| Crystal | Symmetry | Method | Average distance d_avg from Ba to the 5 nearest atoms [angstrom] |
|---|---|---|---|
| BaCaZnN2 (barium calcium zinc nitride) | Cmcm | DFT (PBE) | 2.784 |